formula & space group & method & remark & net magnetic moment [μB per atom] \\
\hline
copper chromium telluride CuCrTe$_{2}$ & Cm, monoclinic & PBEsol & not the ground state & 0.00 \\